Calculated properties

At the r2SCAN+rVV10 level, a free-standing (001) film of 8 cation layers cut from polar orthorhombic (Pca21) HfO2 (polar axis c, with 1 × (F⁻ added on the positive face and O replaced by F on the negative face) per 26 Å² cell) (remark: not checked against measurements) shows an effective coordination number in cation layer 1 (counted from the polarization's positive face) of 5.5, an effective coordination number in cation layer 2 (counted from the polarization's positive face) of 6.9, an effective coordination number in cation layer 3 (counted from the polarization's positive face) of 6.8, an effective coordination number in cation layer 4 (counted from the polarization's positive face) of 6.8, an effective coordination number in cation layer 5 (counted from the polarization's positive face) of 6.8 and an effective coordination number in cation layer 6 (counted from the polarization's positive face) of 6.8.

At the r2SCAN+rVV10 level, a free-standing (001) film of 2 cation layers cut from β (C2/m) Ga2O3 (indexed on a 12.2 × 3.0 × 5.8 Å cell, bare) (remark: not checked against measurements; the film left that phase as it relaxed, and what it became depends on the search) shows an effective coordination number in cation layer 1 (counted from the surface, mean of both faces) of 3.9.

According to r2SCAN+rVV10, an isolated slab with 12 metal-atom layers built from bulk P21/c ZrO₂ in the (1̄01) orientation (bare) (remark: not checked against measurements) has an effective coordination number in cation layer 1 (counted from the surface, mean of both faces) of 4.8, an effective coordination number in cation layer 2 (counted from the surface, mean of both faces) of 6.8, an effective coordination number in cation layer 3 (counted from the surface, mean of both faces) of 6.9, an effective coordination number in cation layer 4 (counted from the surface, mean of both faces) of 6.8, an effective coordination number in cation layer 5 (counted from the surface, mean of both faces) of 6.8 and an effective coordination number in cation layer 6 (counted from the surface, mean of both faces) of 6.7.

At the r2SCAN+rVV10 level, a vacuum-separated Hf₀.₅Zr₀.₅O₂ (001) slab containing 6 cation planes and constructed from the tetragonal structure (space group P42/nmc) (indexed on a 3.6 × 3.6 × 5.2 Å cell, Hf and Zr in alternate planes, at +3% biaxial strain, bare, held to its symmetry) (remark: not checked against measurements; keeps its phase only while its symmetry is held) shows an effective coordination number in cation layer 1 (counted from the surface, mean of both faces) of 4.7, an effective coordination number in cation layer 2 (counted from the surface, mean of both faces) of 5.6 and an effective coordination number in cation layer 3 (counted from the surface, mean of both faces) of 5.9.

According to r2SCAN+rVV10, a free-standing (100) film of 10 cation layers cut from brookite (Pbca) TiO2 (indexed on a 9.2 × 5.4 × 5.1 Å cell, bare) (remark: not checked against measurements) has an effective coordination number in cation layer 1 (counted from the surface, mean of both faces) of 4.3, an effective coordination number in cation layer 2 (counted from the surface, mean of both faces) of 5.9, an effective coordination number in cation layer 3 (counted from the surface, mean of both faces) of 5.8, an effective coordination number in cation layer 4 (counted from the surface, mean of both faces) of 5.8 and an effective coordination number in cation layer 5 (counted from the surface, mean of both faces) of 5.8.

According to r2SCAN+rVV10, an unsupported 6-cation-layer slab model of the rutile (P42/mnm) SnO₂ (101) surface (with 1 × (O replaced by 2 Cl) on each face per 27 Å² cell) (remark: not checked against measurements) has an effective coordination number in cation layer 1 (counted from the surface, mean of both faces) of 5.2, an effective coordination number in cation layer 2 (counted from the surface, mean of both faces) of 6.0 and an effective coordination number in cation layer 3 (counted from the surface, mean of both faces) of 6.0.

At the r2SCAN+rVV10 level, a free-standing (110) film of 7 cation layers cut from zinc blende (F-43m) GaN (indexed on a 4.5 × 4.5 × 4.5 Å cell, bare) (remark: not checked against measurements) shows an effective coordination number in cation layer 1 (counted from the surface, mean of both faces) of 3.0, an effective coordination number in cation layer 2 (counted from the surface, mean of both faces) of 4.0, an effective coordination number in cation layer 3 (counted from the surface, mean of both faces) of 4.0 and an effective coordination number in cation layer 4 (counted from the surface, mean of both faces) of 4.0.

At the r2SCAN+rVV10 level, a (001) slab in vacuum with 6 cation layers cleaved from bulk θ-Al₂O₃ (space group C2/m) (indexed on a 11.8 × 2.9 × 5.6 Å cell, 2×1 cell, with 3 HF taken up on each face per 34 Å² cell) (remark: not checked against measurements) shows an effective coordination number in cation layer 1 (counted from the surface, mean of both faces) of 4.8, an effective coordination number in cation layer 2 (counted from the surface, mean of both faces) of 4.9 and an effective coordination number in cation layer 3 (counted from the surface, mean of both faces) of 4.9.